[PBEsol on HSE06 geometries] wurtzite AlN (space group P63mc), C on N's site next to Hf on Al's site, charge -1, spin 1/2, about Cs symmetry, nucleus: N with 4 Al at 1.85 to 1.91 Å, 3.6 Å from the atom with the most spin: isotropic ¹⁴N hfcc = 42.2 MHz, nitrogen-14 anisotropic hyperfine parameter (A∥ − a)/2 = 1.90 MHz, e²Qq/h (¹⁴N) = -0.09 MHz, site spin magnetisation (Voronoi-cell integration) = 0.061 electrons
[r²SCAN on HSE06 geometries] h-BN (space group P63/mmc), C on B's site next to Mg on B's site, at the measured lattice, charge +1, spin 1/2, about C1 symmetry, nucleus: N with 3 B at 1.44 to 1.45 Å, 2.41 Å from the atom with the most spin (remark: in a test radical the isotropic part was over 25% off the all-electron value): isotropic ¹⁴N hfcc = 7.46 MHz, nitrogen-14 anisotropic hyperfine parameter (A∥ − a)/2 = 2.38 MHz
[hybrid DFT (HSE06)] hexagonal GaN, Cd_Ga-Ga_i complex, charge +1, spin 1/2, about Cs symmetry, nucleus: N with 3 Ga at 1.90 to 1.92 Å and 1 Cd at 2.21 Å, 2.73 Å from the atom with the most spin, mean of 2 alike (remark: this charge is never the stable one): isotropic ¹⁴N hfcc = 40.9 MHz, nitrogen-14 anisotropic hyperfine parameter (A∥ − a)/2 = 5.16 MHz, e²Qq/h (¹⁴N) = -0.78 MHz, electric field gradient asymmetry parameter = 0.40, site spin magnetisation (Voronoi-cell integration) = 0.105 electrons, net s-electron spin within the atom's projector augmented-wave sphere = 0.014 electrons